Within LDA, a silicon-on-bismuth substitution (site 2 of 3) in monoclinic Bi₃InSe₆ in Cm (1-in-9 replacement) (remark: doubtful: it includes the strain energy of another functional's geometry) is found to have a substitution energy of 0.93 eV.
A sulfur-on-phosphorus substitution (next to 1 Al and 3 Ga) in rhombohedral Ga₂Al₃N₃P₂ in R3m (1-in-8 replacement) was studied in HSE06 (remark: doubtful: it includes the strain energy of another functional's geometry), where its substitution energy equals -0.46 eV.
A silicon-on-indium substitution (site 2 of 3) in triclinic In₃Al₃P₅As in P1 (1-in-6 replacement) was studied in PBEsol, where its substitution energy equals 0.90 eV.
A chromium-on-titanium substitution (12-fold site) in tetragonal Ti₅Te₄ in I4/m (1-in-15 replacement) was studied in r2SCAN+rVV10, where its substitution energy equals 1.36 eV.
An indium-on-mercury substitution in trigonal CdHgTe₂ in P3₁21 (1-in-9 replacement) was studied in HSE06 (remark: doubtful: it includes the strain energy of another functional's geometry), where its substitution energy equals 0.53 eV.
Within PBEsol, a cadmium-on-vanadium substitution in tetragonal VTaO₄ in I4̄m2 (1-in-5 replacement) is found to have a substitution energy of 2.44 eV.
Within r2SCAN, a nickel-on-silicon substitution in ε-FeSi (1-in-16 replacement) (remark: doubtful: the cells may be in different spin or electronic states, so their differences needn't come from the stated change) is found to have a substitution energy of 0.94 eV.
A phosphorus-on-bismuth substitution in tetragonal Sr₂Ca₂SbBiO in I4mm (1-in-5 replacement) was studied in r2SCAN, where its substitution energy equals -0.32 eV.